First-principles data

With PET-OMat-S (machine-learned potential), we obtain for CsKZn2P2 (cesium potassium zinc phosphide) [#164] (in the CsKZn2As2 lattice) a shear modulus (Hill average) of 19.80 GPa, a Young's modulus (Hill average) of 44.92 GPa, an elastic constant C11 of 65.30 GPa, an elastic constant C12 of 5.69 GPa, an elastic constant C13 of 2.81 GPa and an elastic constant C33 of 37.82 GPa.
With SevenNet-0 (machine-learned potential), we obtain for WTaSi4C6 [P3m1] a volume of 11.4 Å³/atom.
Calculations on WC-type RuB (-0.8% [11-20] uniaxial strain) with PBEsol yield a volume of 9.9 Å³/atom.
Calculations on CdMg2S2Te [#36] with HSE06 yield a calculated band gap of 3.10 eV.
Calculations on Cr2C (chromium carbide) [#140] (in the Cr2B lattice) with PBEsol yield a calculated band gap of 0.00 eV.
With HSE06, we obtain for RbIBr2 [#166] (in the KIBr2 lattice) a calculated band gap of 2.99 eV.
With PBEsol, we obtain for Al2In3PSb4 [#8] (remark: doubtful: the gap is so narrow that the bands may be inverted) a mean electron effective mass of 0.03 m_e.
With MS1, we obtain for intermetallic TaNbW2Co8 [#156] (-4.5% [1-100] uniaxial strain) a calculated band gap of 0.00 eV.
Calculations on InAlAgLiS4 [#82] with MGGAC yield a hole mass (harmonic mean over directions) of 1.742 m_e.
Calculations on CAl4Cl6O [#160] with HSE06+D3 yield a calculated smallest direct gap of 3.438 eV.
Calculations on Hf2GeSiO8 [#82] (+1% (001) biaxial strain) with PBEsol (remark: doubtful) yield a hole mass (harmonic mean over directions) of 1.460 m_e.
With HSE06, we obtain for Sn5C4O [#71] (-3% (001) biaxial strain) a volume of 13.2 Å³/atom.